## hexagonal NdCuAl (P-62m)
r2SCAN results
ΔEf: -0.41 eV atom⁻¹

## In in Ag at 400 °C and −0.5 GPa
PBEsol barriers and modes in the five-frequency model results
remark: positive pressure is hydrostatic tension
common logarithm of the diffusion constant of the solute in cm²/sec: -14.58